Calculations on antiperovskite Mg3NP with HSE06 hybrid DFT yield a calculated E_gap of 2.50 eV.

Calculations on OsMn2Si [Pmmm, orthorhombic] (biaxial ε∥ = +2.4%, (100) plane) with GGA-PBEsol (remark: doubtful) yield a largest Os–ligand distance in the first coordination shell of 2.536 Å and a strain perpendicular to the (100) plane of -1.965 %.

Calculations on BiAgSCl2 [Cmcm, orthorhombic] with GGA-PBEsol yield a Debye temperature ΘD from the average sound velocity of 203.0 K.

With PET-OMat-S+D3(BJ) (machine-learned potential), we obtain for ZnMg5TeS2Se3 [P1, triclinic] an E_form of -1.14 eV/atom.

Calculations on Ga3InN3As [P3m1, trigonal] with r2SCAN meta-GGA yield a mass density of 6.129 g/cm^3, a mean nearest-neighbour (NN) spacing of 2.043 Å, a unit-cell parameter a of 3.459 Å, a unit-cell edge length c of 11.53 Å and an average N-site bond length (4 nearest neighbors) of 2.074 Å.

With GGA-PBEsol, we obtain for Zr2Hf4Mg3 [P-1, triclinic] (at p = 4 GPa) (remark: without LO-TO splitting) an ω_max(Γ) of 267 1/cm.

Calculations on W6SiAs [Pm-3, cubic] with LAK yield a mean atomic volume of 15.5 Å3/atom.

With r2SCAN+D3(BJ), we obtain for K3CsH4 [I4/mmm, tetragonal] (at p = 4.5 GPa) a calculated E_gap of 2.54 eV.

With PET-MAD-S 1.6 (machine-learned potential), we obtain for Al2In4PSb5 [P3m1, trigonal] an E_form of -0.24 eV/atom.

Calculations on La4N2S2Se [C2/m, monoclinic] with HSE06 hybrid DFT yield a calculated minimum direct energy gap of 2.259 eV.

Calculations on Zn4SeS2Te [Cm] (+1.2% uniaxial strain along [100]) with HSE06 hybrid DFT yield a calculated minimum direct energy gap of 1.640 eV, an E(ε) − E(0) of 0.799 meV atom⁻¹ and a uniaxial stress σ (positive in tension) of 0.940 GPa.

With HSE06 hybrid DFT, we obtain for Al2NiTa [P4/mmm, tetragonal] a mean atomic volume of 14.1 Å3/atom.

With HSE06 hybrid DFT, we obtain for Heusler VGaFe2 (-2.25% equibiaxial strain in (001), other strain components zero) (remark: without LO-TO splitting) an ω_max(Γ) of 361 1/cm.

With PBEsol+DMFT, we obtain for TiBrCl2 [P1] a largest local d moment surviving at long times in the paramagnet of 0.983 μ_B and a maximum equal-time d-shell moment of 1.427 μ_B.

Calculations on MnCu2I4 [I-42m, tetragonal] with DFT-LDA yield a highest spin magnetic moment among all atomic sites of 4.598 μ_B.

Calculations on BeZnTeSe [Pmc21] with GGA-PBEsol yield a static εr of 9.6.

With HSE06 hybrid DFT, we obtain for MgCdSSe [P63mc] a calculated minimum direct energy gap of 2.317 eV.

Calculations on Ag4Au2TaNbS8 [P-4m2] (-3% biaxial strain in the (001) plane) with HSE06 hybrid DFT yield a mean atomic volume of 26.7 Å3/atom.

Calculations on TiBaP2 [R-3m, rhombohedral] (in the unit cell of BaZrP2) with DFT-LDA yield a N(E) within ~0.2 eV of EF of 0.303 states/eV per atom and a mean magnitude of the group velocity on the Fermi surface of 4.651 10⁵ m/s.

With GGA-PBEsol, we obtain for AuSbO4 [I-4, tetragonal] a static εr of 8.1.

With HSE06+D3, we obtain for SrCaI4 [P2/m] a minimum optical phonon frequency ω_min at the Γ point (imaginary modes negative) of 34.73 1/cm.

Calculations on scheelite-type BaWO4 [I41/a] with GW (G0W0@HSE06) yield a calculated E_gap of 7.52 eV.

Calculations on K2RbP [Fm-3m, cubic] with MACE-MPA-0 (machine-learned potential) yield a polycrystalline longitudinal sound velocity of 3.849 km/s, a vt (polycrystal) of 1.970 km/s and a Debye temperature ΘD from the average sound velocity of 208.7 K.

With r2SCAN meta-GGA, we obtain for TaNi2Ga [P4/mmm] a mass density of 11.82 g/cm^3, a mean nearest-neighbour (NN) spacing of 2.521 Å, a unit-cell parameter a of 2.799 Å, a unit-cell edge length c of 6.597 Å and an average Ta-site bond length (12 nearest neighbors) of 2.733 Å.